{"compound": "Zr3C2N", "space_group": "P6322", "method": "DFT-PBEsol", "remark": "doubtful", "energy of mixing from ZrN and ZrC in the P63/mmc structure [meV/atom]": 21.47}
{"compound": "Zr6C5N", "space_group": "P-31m", "method": "DFT-PBE", "remark": "doubtful: it includes the strain energy of another functional's geometry", "energy of mixing from ZrN and ZrC in the P63/mmc structure [meV/atom]": 12.99}